First-principles data

We ran HSE06 hybrid DFT on Mg5ZnS2Te4 in P3m1, No. 156 (+1.2% biaxial strain in the (0001) plane) and found that its volume is 29.5 Å³/atom.

We ran DFT (PBEsol) on intermetallic BaCuZnIn in R3m, No. 160 and found that its volume is 25.2 Å³/atom.

We ran DFT (PBEsol) on In5Al2AsSb6 in R3m and found that its volume is 32.1 Å³/atom.

When the potassium sodium copper selenide KNaCu2Se2 in P-3m1, No. 164 (-1% biaxial strain in the (0001) plane) is calculated with r2SCAN meta-GGA, the volume is 21.6 Å³/atom.

We ran r2SCAN meta-GGA on CdZn3SSe3 in P3m1, No. 156 and found that its volume is 23.3 Å³/atom.

When TiTaSi in I4/mmm is calculated with HSE06 hybrid DFT, the volume is 16.4 Å³/atom.

When wurtsalt ZnZrN2 in P3m1 (-1.5% biaxial strain in the (0001) plane) is calculated with SCAN, the volume is 12.0 Å³/atom.

We ran r2SCAN meta-GGA on TaV2C3 in P4/nmm and found that its volume is 9.8 Å³/atom.